Simulation summary

| crystal | space group | system | theory | result |
|---|---|---|---|---|
| CaLaAuZn | F-43m | Cu substituting for Au, 1 in 8 | r²SCAN | cell length a 7.382 angstrom; avg. dopant–NN distance (8 neighbors) 3.182 angstrom; per-atom volume change ΔV/V_0 -0.452 % |
| Ti2MoFe | P4/mmm | (110)-oriented surface, 8.5 Å thick | HSE06 | calculated band gap 0.0 eV |